Calculations on F at a subsurface interstitial site of the Ni/Si-terminated NiSi(111) surface (axes b < a < c, 1.3 F atoms/nm², most stable site 2.15 to 4.3 Å deep) with rev-vdW-DF2 (remark: a host atom moved far off its site) yield a largest atomic displacement in the host lattice of 1.35 Å and an energy cost of distorting the host lattice of 2.29 eV.

With rev-vdW-DF2, we obtain for Mo(110) with H at the transition state for inward diffusion (H coverage 10.7 nm⁻² (6 per cell), least strongly bound atom between its lowest-energy surface and subsurface (depth ≤ 2.15 Å) sites, others stay on the surface) (remark: the saddle leads to a state with another adatom moved) a largest H-induced displacement of a host atom (all H atoms in the cell combined) of 0.18 Å.

Calculations on subsurface O interstitial at the Si-terminated NbSi2(10-12) surface (O coverage 4.9 atoms/nm² (5 per cell), most weakly bound atom at its most stable subsurface site within 2.15 Å of the surface, the rest staying adsorbed) with rev-vdW-DF2 yield a largest O-induced displacement of a host atom (all O atoms in the cell combined) of 0.92 Å and a host-lattice strain energy per cell due to all O atoms of 2.43 eV.

Calculations on subsurface C interstitial in Ru(0001) (1.7 × 10¹⁴ C atoms/cm², most stable position down to a depth of 2.15 Å) with rev-vdW-DF2 yield a largest atomic displacement in the host lattice of 0.26 Å and an energy cost of distorting the host lattice of 1.09 eV.